Calculated properties

2H-molybdenum(IV) selenide, interstitial manganese atom / DD-RSH-CAM (remark: this charge state isn't settled) / distance from the Mn atom to its nearest neighbour, Se (charge +2): 2.58 Å / distance from the Mn atom to its nearest neighbour, Se (charge +1): 2.60 Å / distance from the Mn atom to its nearest neighbour, Se (charge 0): 2.60 Å / distance from the Mn atom to its nearest neighbour, Se (charge -1): 2.59 Å